| Formula | Space group | Theory | Electronic density of states near the Fermi level (within about 0.4 eV) [states/eV per atom] |
|---|---|---|---|
| C1 Ge1 Pb2 | R3m | r2SCAN | 0.244 |